Simulation summary

Within TM, a neutral La interstitial in LaNi3Cu2 in P6/mmm (36-atom cell, from the pure elements) (remark: doubtful: it includes the strain energy of another functional's geometry) is found to have a formation energy of 0.55 eV.
Within r²SCAN, a neutral O-site vacancy (V_O) (next to 4 Sc) in Sc3AuO6 in P-1 (vs. pure elements, 30 atoms/cell) is found to have a formation energy of 3.12 eV.